{"formula": "PtY₃Zn₂", "sg": "P3̄m1", "xc": "PET-OMAD-S (machine-learned potential)", "shear modulus (VRH average) [GPa]": 35.23, "isotropic Young's modulus in the Voigt–Reuss–Hill (VRH) scheme [GPa]": 92.30, "elastic constant C11 [GPa]": 133.4, "elastic constant C12 [GPa]": 61.61, "elastic constant C13 [GPa]": 48.76, "elastic constant C33 [GPa]": 144.1}
{"formula": "MnPt₅", "sg": "C2/m", "xc": "PET-OMat-S (machine-learned potential)", "remark": "not the ground state", "shear modulus (VRH average) [GPa]": 56.47, "isotropic Young's modulus in the Voigt–Reuss–Hill (VRH) scheme [GPa]": 152.7, "νH": 0.352, "longitudinal sound velocity vl (polycrystalline) [km s⁻¹]": 3.643, "S-wave velocity of the polycrystalline material [km s⁻¹]": 1.740, "Debye temperature (elastic) [K]": 234.7}
{"formula": "N₂NbTa", "sg": "P6̄m2", "xc": "MACE-MPA-0 (machine-learned potential)", "shear modulus (VRH average) [GPa]": 174.5, "isotropic Young's modulus in the Voigt–Reuss–Hill (VRH) scheme [GPa]": 457.5, "elastic constant C11 [GPa]": 672.0, "elastic constant C12 [GPa]": 279.0, "elastic constant C13 [GPa]": 233.7, "elastic constant C33 [GPa]": 801.3}
{"formula": "Nb4MoW3B4", "sg": "Cm", "xc": "PET-MAD-S 1.6 (machine-learned potential)", "shear modulus (VRH average) [GPa]": 157.4, "isotropic Young's modulus in the Voigt–Reuss–Hill (VRH) scheme [GPa]": 385.4, "maximum zone-centre vibrational frequency of the computational cell [cm^-1]": 599.8, "enthalpy of mixing ΔH_mix from the Cmcm end members NbMoB and NbWB [meV per atom]": -0.965, "νH": 0.224, "longitudinal sound velocity vl (polycrystalline) [km s⁻¹]": 6.232}
{"formula": "Ga₂N₄SnZn", "sg": "Pmm2", "xc": "MACE-MPA-0 (machine-learned potential)", "shear modulus (VRH average) [GPa]": 74.37, "isotropic Young's modulus in the Voigt–Reuss–Hill (VRH) scheme [GPa]": 190.2, "νH": 0.278, "longitudinal sound velocity vl (polycrystalline) [km s⁻¹]": 6.290, "S-wave velocity of the polycrystalline material [km s⁻¹]": 3.486, "Debye temperature (elastic) [K]": 493.3}
{"formula": "In2AlGa3As4Sb2", "sg": "P1", "xc": "PET-OMAD-S (machine-learned potential)", "shear modulus (VRH average) [GPa]": 28.49, "isotropic Young's modulus in the Voigt–Reuss–Hill (VRH) scheme [GPa]": 72.85, "maximum zone-centre vibrational frequency of the computational cell [cm^-1]": 331.8, "enthalpy of mixing ΔH_mix from the Cm end members InAl₂As₂Sb and InGa₂As₂Sb [meV per atom]": -2.094, "νH": 0.278, "Vickers hardness HV from an empirical formula [GPa]": 4.303}
{"formula": "AgGe₃Sr", "sg": "I4mm", "xc": "PET-OMat-S (machine-learned potential)", "shear modulus (VRH average) [GPa]": 17.11, "isotropic Young's modulus in the Voigt–Reuss–Hill (VRH) scheme [GPa]": 46.76, "elastic constant C11 [GPa]": 70.67, "elastic constant C12 [GPa]": 54.30, "elastic constant C13 [GPa]": 47.29, "elastic constant C33 [GPa]": 85.53}
{"formula": "Mg6Ga5Al", "sg": "Immm", "xc": "MACE-MPA-0 (machine-learned potential)", "shear modulus (VRH average) [GPa]": 18.47, "isotropic Young's modulus in the Voigt–Reuss–Hill (VRH) scheme [GPa]": 48.58, "νH": 0.315, "longitudinal sound velocity vl (polycrystalline) [km s⁻¹]": 4.282, "S-wave velocity of the polycrystalline material [km s⁻¹]": 2.226, "Debye temperature (elastic) [K]": 276.2}
{"formula": "CdIn₄La₄Mg₄Zn₃", "sg": "P4̄3m", "xc": "DFT (PBEsol)", "shear modulus (VRH average) [GPa]": 30.18, "isotropic Young's modulus in the Voigt–Reuss–Hill (VRH) scheme [GPa]": 76.62, "maximum zone-centre vibrational frequency of the computational cell [cm^-1]": 200.4, "enthalpy of mixing ΔH_mix from the F4̄3m end members MgLaZnIn and MgLaCdIn [meV per atom]": 0.459, "νH": 0.269, "longitudinal sound velocity vl (polycrystalline) [km s⁻¹]": 3.950}
{"formula": "As₄CdIn₂Si", "sg": "I4̄2m", "xc": "PET-OMat-S (machine-learned potential)", "shear modulus (VRH average) [GPa]": 27.85, "isotropic Young's modulus in the Voigt–Reuss–Hill (VRH) scheme [GPa]": 71.19, "elastic constant C11 [GPa]": 79.44, "elastic constant C12 [GPa]": 39.89, "elastic constant C13 [GPa]": 41.84, "elastic constant C33 [GPa]": 75.21}
{"formula": "La₄PSSe₂", "sg": "I4/mmm", "xc": "SevenNet-l3i5 (machine-learned potential)", "shear modulus (VRH average) [GPa]": 31.87, "isotropic Young's modulus in the Voigt–Reuss–Hill (VRH) scheme [GPa]": 83.16, "elastic constant C11 [GPa]": 171.7, "elastic constant C12 [GPa]": 25.78, "elastic constant C13 [GPa]": 23.25, "elastic constant C33 [GPa]": 152.2}
{"formula": "Cl₆CoLiRb₂", "sg": "P3̄m1", "xc": "PET-OMat-S (machine-learned potential)", "shear modulus (VRH average) [GPa]": 4.08, "isotropic Young's modulus in the Voigt–Reuss–Hill (VRH) scheme [GPa]": 10.79, "elastic constant C11 [GPa]": 24.98, "elastic constant C12 [GPa]": 7.42, "elastic constant C13 [GPa]": 0.44, "elastic constant C33 [GPa]": 25.33}